With GGA-PBEsol, we obtain for monoclinic In$_2$Al$_2$N$_3$As [#8] a shortest nearest-neighbor distance of 1.874 Å. With GGA-PBEsol, we obtain for the (11-20) surface of CuPt-ordered Ga2PAs [R3m] (5.9 Å film) a surface energy of 0.81 J m⁻². With DFT-LDA, we obtain for a fcc copper(001) slab (7.1 Å slab) a density of states within about 0.2 eV of the Fermi energy of 0.314 states/eV per atom. With GGA-PBE, we obtain for the (311) surface of diamond-cubic Ge [Fd-3m] (5.2 Å film, hydrogen-capped) a VBM depth below vacuum of 5.18 eV. Calculations on NaTl-type NaIn with DFT-LDA yield a computed E$_g$ of 0.00 eV. With GGA-PBE, we obtain for rhombohedral chromium manganese telluride (CrMnTe$_2$) [#160] a ΔH$_f$ of 0.07 eV per atom. Calculations on a trigonal ordered CdS$_{0.5}$Se$_{0.5}$(11$\bar{2}$0) slab [#156] (6.4 Å slab) with GGA-PBE yield a surface energy of 0.29 J m⁻². Calculations on the (110) surface of Co [Fm-3m] (6.2 Å film) with r²SCAN yield a magnetic moment per atom of 1.86 μB/atom. With DFT-LDA, we obtain for As substituting for S (next to 4 Zn) in Cd2Zn3S3Se2 [Cm] (1 in 9) (remark: doubtful) a total spin magnetic moment of the cell of 0.009 μB and a maximum atom-resolved spin moment of 0.002 μB. With GGA-PBE, we obtain for a tetragonal WGeSi(110) slab [#107] (4.6 Å slab) an avg. NN distance r$_{NN}$ of 2.542 Å, a z$_{max}$ − z$_{min}$ of the slab's atomic positions of 3.029 Å and a shortest nearest-neighbor distance of 2.488 Å. With r²SCAN, we obtain for the neutral C vacancy (V$_\text{C}$) (site 2 of 3) in rhombohedral HfZr$_3$C$_3$N [#160] (simulation box of 32 atoms) a density of states within about 0.4 eV of the Fermi energy of 0.212 states/eV per atom. With GGA-PBE, we obtain for trigonal ordered Ge$_{0.5}$SiSn$_{0.5}$C [#156] a density of states within about 0.2 eV of the Fermi energy of 0.126 states/eV per atom. With GGA-PBE, we obtain for the (100) surface of TiWO5 [Pmn21] (5.7 Å film) a computed E$_g$ of 1.91 eV. With GGA-PBE, we obtain for orthorhombic hafnium palladium silicide (HfPdSi) [#62] a ΔH$_f$ of -0.94 eV per atom. With r²SCAN, we obtain for a 2D sheet of ordered Mo$_{0.75}$W$_{0.25}$Se$_{0.5}$Te$_{1.5}$ (remark: doubtful: it includes the strain energy of another functional's geometry) a ΔH$_f$ of -0.28 eV per atom. With DFT-LDA, we obtain for trigonal ordered Cd$_{0.5}$Hg$_{0.5}$Te [#156] a volume per atom of 33.4 Å³/atom.